Relaxed structures from a DFT study of an O vacancy near the interface of Al2O3 on Ga-terminated GaAs(001)

They can include metastable forms and reference structures, such as a clean host or a free molecule. Learned potentials proposed many of the starting structures, and made any amorphous part.

A periodic cell (Al112As96Ga112H4O189, charge +2), relaxed in HSE06:
513
Lattice="11.3358 11.3358 0 -11.3358 11.3358 0 -0.0466 0.1965 31.2178" pbc="T T T"
Ga -2.645 8.688 0.167
Ga 8.666 8.725 0.158
Ga -8.776 8.838 0.228
Ga 2.595 8.817 0.213
O 1.75 15.509 0.216
Ga 0.139 11.247 0.318
Ga -11.208 11.3 0.278
Ga -3.177 14.085 0.267
Ga 8.172 14.122 0.28
Ga -5.603 16.84 0.333
Ga 5.785 16.849 0.333
Ga -6.038 11.798 0.473
Ga 5.253 11.875 0.524
Ga 3.025 3.087 0.758
Ga 2.838 14.31 0.982
As -1.494 4.342 1.355
As 7.047 7.287 1.445
As -1.538 15.646 1.38
As 1.295 7.157 1.48
As -4.277 7.289 1.473
As 1.24 18.514 1.467
As 1.393 1.546 1.709
As -7.248 10.088 1.687
As -1.428 10.051 1.747
As 4.094 10.088 1.688
As 9.901 10.103 1.724
As 1.328 12.707 1.895
As -4.361 12.791 1.882
As 6.965 12.85 1.898
As 4.36 15.814 1.98
As 4.408 4.467 2.061
Ga -2.865 5.783 2.904
Ga -2.892 17.104 2.899
Ga -0.098 3.012 2.97
Ga -5.736 8.638 2.993
Ga 5.611 8.636 2.976
Ga -0.135 14.321 2.988
Ga 2.674 17.22 3.038
Ga -0.042 19.912 3.042
Ga 2.705 5.872 3.083
Ga -0.024 8.533 3.057
Ga -2.874 11.38 3.198
Ga 8.452 11.41 3.188
Ga -8.572 11.49 3.179
Ga 2.776 11.38 3.28
Ga -5.6 14.285 3.371
Ga 5.692 14.338 3.351
As -1.48 7.143 4.447
As 1.315 15.708 4.439
As -1.493 18.491 4.422
As -1.469 1.595 4.477
As 1.327 4.375 4.462
As -7.182 7.265 4.453
As 4.18 7.267 4.465
As -10.002 10.024 4.503
As -4.339 9.973 4.528
As 7.002 9.98 4.513
As -1.493 12.912 4.506
As -4.19 4.472 4.559
As 1.33 9.944 4.574
As -7.141 12.865 4.611
As 4.196 12.865 4.609
As -4.18 15.791 4.574
Ga -0.069 0.132 5.896
Ga 2.741 2.975 5.942
Ga -5.747 5.838 5.884
Ga -0.067 5.772 5.915
Ga 5.6 5.824 5.889
Ga -2.891 8.555 5.907
Ga 8.443 8.557 5.898
Ga -8.56 8.654 5.929
Ga -0.075 11.451 5.904
Ga 2.725 14.305 5.926
Ga -0.078 17.114 5.89
Ga -2.847 2.982 5.954
Ga 2.794 8.606 5.975
Ga -5.716 11.427 5.976
Ga 5.627 11.431 5.968
Ga -2.85 14.308 5.981
As 4.195 4.395 7.32
As 1.358 7.182 7.349
As -1.485 10.017 7.312
As 9.857 10.02 7.297
As 1.336 12.854 7.346
As 7.053 12.879 7.338
As 4.187 15.723 7.301
As 1.348 18.54 7.311
As 1.344 1.524 7.351
As -1.448 4.369 7.379
As -4.325 7.193 7.356
As 7.011 7.194 7.356
As -7.151 10.035 7.379
As 4.199 10.027 7.377
As -4.3 12.884 7.356
As -1.448 15.713 7.38
Ga -2.881 11.44 8.74
Ga 8.464 11.436 8.735
Ga 5.598 14.291 8.732
Ga 2.771 17.127 8.727
Ga -0.061 19.957 8.748
Ga -0.061 2.93 8.782
Ga -2.902 5.766 8.768
Ga 2.79 5.791 8.762
Ga -5.731 8.617 8.776
Ga -0.054 8.624 8.755
Ga 5.615 8.618 8.789
Ga 2.765 11.438 8.768
Ga -8.565 11.455 8.787
Ga -5.74 14.303 8.759
Ga -0.071 14.264 8.779
Ga -2.912 17.101 8.773
As 1.375 4.358 10.148
As 1.36 15.698 10.138
As -1.481 7.204 10.162
As 4.175 7.224 10.206
As 1.356 10.027 10.217
As 7.056 10.039 10.169
As -4.305 10.051 10.158
As -1.491 12.839 10.201
As 9.864 12.826 10.19
As -7.14 12.883 10.191
As 4.2 12.851 10.153
As -4.331 15.698 10.216
As 7.024 15.674 10.187
As -1.499 18.54 10.166
As 4.185 18.525 10.175
As 1.368 21.347 10.203
Ga -0.03 5.786 11.539
Ga 2.745 14.251 11.528
Ga -0.07 17.105 11.542
Ga -0.04 0.101 11.621
Ga 2.758 2.962 11.588
Ga 5.604 5.83 11.62
Ga -2.911 8.62 11.562
Ga 8.439 8.618 11.61
Ga -0.06 11.448 11.637
Ga -5.7 11.46 11.589
Ga 5.645 11.452 11.572
Ga -2.944 14.221 11.621
Ga 8.42 14.217 11.602
Ga 5.608 17.116 11.583
Ga 2.783 19.913 11.634
Ga 2.77 8.622 11.674
As -1.42 4.32 12.909
As 4.175 15.633 12.914
As -1.486 15.669 12.947
As 1.388 1.532 13.027
As 4.123 4.435 12.986
As -4.318 7.227 12.997
As -7.075 10.018 12.999
As -1.515 10.008 13.017
As 4.256 10.073 13.033
As 1.354 12.905 13.035
As 1.343 18.452 13.015
As -1.425 21.309 13.031
As 1.32 7.161 13.059
As 6.976 7.282 13.066
As -4.365 12.844 13.12
As 7.018 12.811 13.079
Ga -2.832 5.748 14.241
Ga -2.898 17.104 14.3
Ga -0.021 2.997 14.413
Ga -0.138 8.575 14.44
Ga 8.482 11.343 14.446
Ga -8.463 11.456 14.386
Ga 2.883 11.549 14.402
Ga -5.88 14.35 14.408
Ga -0.099 14.325 14.445
Ga 5.515 14.27 14.406
Ga 2.73 16.928 14.357
Ga 2.772 5.8 14.521
Ga -5.716 8.617 14.499
Ga -2.927 11.343 14.496
Ga 0 19.903 14.47
Ga 5.588 8.709 14.597
As -4.275 4.386 15.598
As 1.403 10.072 15.639
As -4.469 15.873 15.682
As 4.165 18.343 15.683
As -1.384 1.47 15.763
As -9.714 9.911 15.776
As -1.542 12.877 15.841
As -1.45 18.373 15.803
As -1.51 7.017 15.862
As -7.246 12.956 15.913
As 1.391 4.308 15.963
As 4.003 7.375 15.983
As 4.144 12.968 16.003
As 1.341 15.631 15.958
As -4.253 9.929 16.064
As 7.189 9.989 16.06
Ga 8.324 14.177 16.905
Ga -3.244 14.256 16.924
Ga -11.084 11.476 16.989
Ga 0.145 11.569 17.009
Ga -5.645 5.736 17.062
Ga 5.641 6.065 17.198
Ga -5.609 11.671 17.154
Ga 5.903 11.736 17.195
Ga 2.799 19.532 17.27
Ga 0.176 5.92 17.356
Ga -3.163 8.001 17.368
Ga 0.147 17.301 17.357
Ga -2.921 19.466 17.371
Ga 2.41 2.626 17.543
Ga 2.39 8.748 17.459
Ga 2.399 14.044 17.582
O 0.854 7.671 17.9
O -4.436 13.058 17.879
O 7.062 13.098 17.905
O 1.047 18.946 17.868
O -4.73 7.161 17.972
O 6.814 7.365 17.971
H 5.023 16.014 18.028
O -10.049 12.548 18.217
O 1.332 12.529 18.169
O -0.269 21.804 18.448
O -2.489 3.599 18.481
H 5.104 5.281 18.457
O -0.064 10.352 18.455
O -6.684 11.063 18.546
O -2.744 14.997 18.522
O -7.212 8.31 18.602
O 4.888 11.204 18.686
Al -0.277 8.654 18.838
O -1.665 19.38 18.804
O 2.963 3.698 18.942
O -1.938 7.983 18.901
O -0.105 16.322 18.918
Al 0.153 20.134 18.895
O 0.041 5.028 18.972
O 2.52 9.935 19.029
O 2.813 15.197 18.996
O 4.398 7.97 19.058
O -9.433 9.868 19.498
Al 1.251 11.228 19.505
Al -3.849 13.628 19.499
Al 7.638 13.735 19.517
Al -5.541 7.561 19.587
Al -10.391 11.372 19.636
Al -1.209 3.829 19.737
Al 6.153 7.642 19.668
Al 4.253 9.711 19.683
Al -1.31 15.061 19.652
Al -7.741 9.504 19.787
Al -6.116 11.743 19.993
Al 4.412 15.397 20.03
Al 5.3 12.18 20.077
O -5.041 15.02 20.101
O 6.486 15.083 20.061
Al 1.349 16 20.123
Al 1.513 4.684 20.191
O 6.184 9.358 20.211
O -2.199 13.445 20.197
Al -7.017 14.915 20.152
O 4.888 17.314 20.166
O 2.065 6.547 20.285
O -4.427 11.907 20.258
O 6.991 12.062 20.345
O 0.343 14.387 20.319
O 1.819 17.851 20.316
O -3.697 18.119 20.313
O -2.167 2.299 20.422
O -3.986 6.817 20.404
O 0.388 3.155 20.456
Al 3.657 7.196 20.537
O -5.18 9.181 20.478
Al -2.182 19.007 20.5
Al -2.466 7.628 20.632
O 0.076 8.523 20.593
O -6.94 13.202 20.628
O 4.406 13.602 20.653
Al -3.959 16.401 20.733
O -0.09 19.817 20.669
Al -4.004 5.118 20.834
O -0.35 11.207 20.811
O -2.186 4.904 20.887
O 10.821 11.249 20.851
O -2.208 16.018 20.897
O 5.226 6.506 20.994
O 1.956 12.154 20.963
Al 3.426 17.868 21.038
O -7.485 8.263 21.116
O -2.519 9.323 21.135
O -7.147 10.727 21.083
O -9.546 12.226 21.107
O 3.126 4.373 21.236
O 8.758 9.276 21.152
Al -3.952 10.401 21.222
Al 7.321 10.369 21.229
O 4.407 11.123 21.202
O 3.678 8.783 21.278
Al -1.565 12.362 21.334
O 3.109 15.945 21.268
Al 0.782 7.067 21.429
Al 9.659 12.408 21.472
Al 0.539 18.279 21.491
Al -0.84 9.717 21.611
Al 0.919 13.432 21.64
O 0.432 5.335 21.692
Al -7.928 12.209 21.711
O 0.357 16.473 21.717
Al -0.935 21.08 21.653
Al 0.88 2.223 21.83
Al 3.431 12.628 21.843
O -1.47 7.128 22.108
O -1.387 18.319 22.058
Al -6.296 9.163 22.171
O -2.783 11.553 22.216
O 8.458 11.482 22.304
Al -1.255 5.291 22.416
Al 4.618 9.754 22.377
O -4.437 16.424 22.424
Al -1.314 16.464 22.423
O -4.546 5.143 22.528
O -0.551 13.117 22.607
O -0.615 1.772 22.721
Al 5.338 6.049 22.779
O 6.353 9.808 22.797
O -4.884 10.273 22.822
O 2.238 13.989 22.763
O 3.539 17.797 22.922
O 1.979 2.94 22.989
Al 2.929 4.602 23.03
O 3.43 6.463 22.995
O -5.29 7.803 23.022
Al 3.014 15.786 23.028
O 1.055 7.732 23.054
O 1.038 18.931 23.066
O -4.703 13.371 23.25
Al -5.923 6.117 23.325
O 6.727 13.403 23.339
O -2.263 3.866 23.367
O -0.572 9.691 23.356
O -7.376 12.064 23.358
Al -4.075 15.042 23.444
O -2.295 15.089 23.352
O -6.647 15.733 23.401
O -0.588 21.003 23.372
O -7.639 9.315 23.533
O 4.042 12.089 23.471
Al 7.279 15.105 23.546
O 4.663 15.66 23.619
Al -3.682 11.632 23.743
Al -0.682 7.63 23.844
Al 2.641 7.809 23.844
O 3.594 9.415 23.781
Al 2.646 19.167 23.8
Al 7.776 11.712 23.909
Al -0.69 18.848 23.888
O -0.61 5.833 24.045
O 5.948 7.2 24.048
Al -1.472 13.699 24.008
Al -1.437 2.499 24.101
Al -4.206 8.802 24.084
O -0.718 17.061 24.065
Al 7.047 8.733 24.206
Al -6.039 12.795 24.22
O -9.816 11.998 24.309
O 1.473 12.048 24.285
Al 5.363 12.91 24.331
Al -8.28 10.8 24.411
O -3.111 10.14 24.546
Al 0.339 10.695 24.522
O 2.054 15.701 24.536
Al 0.385 21.989 24.507
O 8.191 10.114 24.569
Al 2.997 10.938 24.618
Al 1.539 13.899 24.623
Al 1.605 2.645 24.723
O -2.561 7.781 24.704
O -2.547 19.093 24.694
O 2.361 4.419 24.843
O -2.597 12.678 24.831
O 8.836 12.739 24.942
O -0.111 3.152 25.023
O -0.185 14.36 24.979
O 1.762 20.976 25.013
O -6.02 6.247 25.076
O -4.607 15.505 25.059
Al -6.371 15.567 25.112
O 1.687 9.829 25.233
O -4.928 11.782 25.203
O 6.844 15.533 25.18
O 6.465 11.806 25.251
O -6.802 13.886 25.398
Al 5.029 15.769 25.415
Al -0.412 4.867 25.451
Al -1.877 9.372 25.518
O 4.704 13.972 25.53
Al -0.551 16.065 25.457
O 2.324 18.459 25.48
Al -1.855 20.663 25.487
O 2.32 7.252 25.566
O -0.332 8.191 25.597
O -5.226 8.905 25.611
O -0.308 19.469 25.588
O 6.019 8.991 25.69
O -0.813 10.816 25.829
O -0.751 22.074 25.84
O -7.328 11.308 25.858
O 4.453 5.614 26.015
Al 5.623 7.205 25.961
O 4.005 11.464 25.998
Al 2.217 16.731 26.016
Al 1.333 19.749 26.227
O -1.918 5.148 26.349
Al 2.433 5.559 26.262
Al -5.477 7.294 26.344
Al 1.297 8.509 26.318
Al -5.67 10.462 26.371
Al -3.552 12.443 26.412
O -9.304 13.558 26.444
O 2.023 13.652 26.391
O -2.046 16.406 26.355
Al -2.365 7.099 26.523
Al 5.65 10.533 26.458
Al 7.805 12.504 26.511
Al -2.556 18.4 26.498
Al -7.664 12.911 26.574
Al -3.841 15.857 26.634
O 3.75 16.159 26.63
O -4.199 17.752 26.567
Al -3.713 4.583 26.735
Al 3.706 13.134 26.654
O 0.593 16.513 26.722
O 0.651 5.29 26.775
O -3.984 6.493 26.836
O -3.463 14.088 27.004
O -2.479 8.901 27.11
O 7.947 14.14 27.082
O -2.518 20.214 27.077
O 4.692 7.399 27.548
O -6.724 7.212 27.573
Al 10.499 11.03 27.571
Al -0.809 11.109 27.558
O -4.631 11.425 27.589
O 6.664 11.565 27.666
O 2.071 20.319 27.748
Al 0.829 2.23 27.8
O 2.099 9.043 27.828
O -6.526 9.803 27.828
O -2.274 12.034 27.816
O 9.07 12.008 27.837
Al 0.83 13.665 27.774
O -5.305 15.772 27.797
O 6.048 15.867 27.794
O 4.816 9.95 27.939
O -0.646 3.163 28.024
O 2.955 5.25 28.039
O -1.375 6.93 28.016
O -10.676 11.835 28.042
O 0.682 11.918 28.02
O -0.718 14.492 27.987
O -1.601 18.189 28.009
Al -0.893 5.2 28.092
Al 4.714 5.692 28.064
Al -1.07 16.473 28.144
O -6.962 12.943 28.157
Al 4.481 16.859 28.247
O 4.328 13.106 28.274
Al -7.612 8.498 28.38
Al 3.783 8.617 28.414
Al -2.375 13.958 28.416
Al -2.31 2.699 28.477
O -0.323 9.709 28.48
O -0.358 20.966 28.499
O -2.7 4.545 28.764
Al -1.673 8.563 28.77
Al -6.52 11.249 28.783
Al 4.833 11.428 28.824
O -2.766 15.782 28.81
Al -1.744 19.853 28.752
Al -9.936 10.308 28.913
Al 1.42 10.393 28.925
O 2.955 16.778 29.025
O 1.892 2.83 29.068
O 1.815 14.214 29.123
Al -3.646 11.429 29.214
Al -4.399 4.875 29.29
O -8.328 11.283 29.263
O 3.006 11.353 29.327
Al 7.691 11.488 29.261
Al -4.457 16.067 29.316
Al 1.881 4.658 29.364
O 0.233 5.36 29.539
Al -8.168 13.037 29.491
Al 3.09 13.11 29.572
O 0.036 16.701 29.566
O 5.554 5.91 29.696
O -5.708 6.003 29.733
O -2.892 9.83 29.716
O 8.397 9.856 29.712
Al 1.669 15.965 29.756
O -3.095 13.171 29.878
O 8.304 13.214 29.907
O 3.516 8.36 30.075
O -7.836 8.508 30.056
O -5.322 11.4 30.066
O 6.016 11.525 30.129
H -0.602 0.953 30.341
H -0.569 12.267 30.389
O -1.502 7.736 30.469
O -1.573 19.072 30.465
O 1.181 10.131 30.698
O 1.16 21.495 30.694
O 2.61 4.666 30.88
O 6.918 15.598 30.93
O -7.315 13.307 30.981
O -4.49 15.546 30.971
Ga -0.398 6.292 31.099
O 3.92 13.365 31.077
Ga -0.503 17.613 31.139
